First-principles data

We ran rev-vdW-DF2 on Ru in place of one N atom in the top plane of the N-terminated ε-TaN(10-11) surface and found that its height h of Ru above the top atoms of the bare surface is 0.75 angstrom, its Ru off-centering distance is 0.78 angstrom, its distance between Ru and the closest Ta atom is 2.44 angstrom, its atoms-in-molecules (AIM) charge of ruthenium is -0.95 e and its maximum displacement of the host atoms is 0.04 angstrom.
When Ru_Nb in NbSi$_{2}$(10$\bar{1}$2) (Si-terminated, site depth 0.7 Å) is calculated with rev-vdW-DF2, the height h of Ru above the top atoms of the bare surface is -1.00 angstrom, the Ru off-centering distance is 0.26 angstrom, the distance between Ru and the closest Si atom is 2.42 angstrom, the atoms-in-molecules (AIM) charge of ruthenium is -0.74 e and the maximum displacement of the host atoms is 0.26 angstrom.
We ran rev-vdW-DF2 on Ru in place of one Ni atom in the top plane of the Ni-terminated δ-Ni2Si(100) surface (axes b < a < c) and found that its height h of Ru above the top atoms of the bare surface is 0.21 angstrom, its Ru off-centering distance is 0.21 angstrom, its distance between Ru and the closest Si atom is 2.35 angstrom, its distance between Ru and the closest Ni atom is 2.61 angstrom, its atoms-in-molecules (AIM) charge of ruthenium is -0.52 e and its maximum displacement of the host atoms is 0.08 angstrom.